{"formula": "dissociative electron ionisation of isolated Ru(CO) (products: Ru, CO⁺, 2 e⁻)", "xc": "PBE0-D3(BJ)//ωB97X-D3(BJ)", "remark": "not checked against measurements; an atom's spin-orbit lowering may be too small", "0 K thermochemical limit for the reaction [eV]": 16.09}
{"formula": "O⁻ + OsF⁺ ion-pair channel of gas-phase OsOF under electron impact", "xc": "ωB97M-V//ωB97X-D3(BJ)", "remark": "not checked against measurements", "0 K thermochemical limit for the reaction [eV]": 13.34}
{"formula": "PH(OH) + H⁻ channel of DEA to gaseous PH2(OH)", "xc": "B2GP-PLYP-D3(BJ)//ωB97X-D3(BJ)", "remark": "not checked against measurements", "0 K thermochemical limit for the reaction [eV]": 2.64}
{"formula": "the gas-phase dissociative ionization e⁻ + GaCl(NMe3) → GaCl + NMe3⁺ + 2 e⁻", "xc": "PBE0-D3(BJ)//ωB97X-D3(BJ)", "remark": "not checked against measurements", "0 K thermochemical limit for the reaction [eV]": 8.15}